Simulation summary

Task: estimate the transition-state theory on HSE06-D3(BJ)//r²SCAN+rVV10 with a CCSD(T) cluster correction result for the reaction GeCl2(g) + Cl* → GeCl3* (insertion in a surface bond) at a surface Si atom on Cl-covered Si(110) (1.25 nm² cell) (remark: not checked against measurements; includes the strain of a crowded layer).
Answer: log10 of the rate coefficient in s⁻¹ for crossing the barrier out of the adsorbed state at 800 °C 1.3 and log10 of the rate coefficient in s⁻¹ for crossing the barrier out of the adsorbed state at 1000 °C 3.0

Q: What does transition-state theory on ωB97M-V//r²SCAN+rVV10 give for the reaction O-H* + SiH3(NiPr2) → O-SiH3* + HNiPr2 (first ligand exchange) on SiO$_2$(101) surface (α-cristobalite) bearing 4.9 OH/nm² as single silanols (surface cell area 1.63 nm²) (remark: r2SCAN+rVV10 missed its lab check on barriers)?
A: The log10 of the rate coefficient in s⁻¹ for crossing the barrier out of the adsorbed state at 100 °C is 7.1, the log10 of the rate coefficient in s⁻¹ for crossing the barrier out of the adsorbed state at 200 °C is 8.2, the log10 of the rate coefficient in s⁻¹ for crossing the barrier out of the adsorbed state at 300 °C is 8.8 and the log10 of the rate coefficient in s⁻¹ for crossing the barrier out of the adsorbed state at 400 °C is 9.3.